Computed values

* InGaZnO4, recoiling O atom, layered, Ga/Zn-ordered structure, axes b < a < c, bonded to 3 In and 1 Zn, 182-atom cell at 0 K, kicked about 3° off [100], 60° from pointing at a bonded neighbour, on a line that passes 0.9 Å from the In atom 3.9 Å ahead, one trajectory after a recoil of 14.3 eV: r2SCAN molecular dynamics closest In-In approach in the cell 3.07 Å, closest In-O approach in the cell 1.86 Å, closest In-Zn approach in the cell 3.19 Å, closest O-O approach in the cell 1.33 Å, closest O-Zn approach in the cell 1.71 Å, closest Zn-Zn approach in the cell 3.00 Å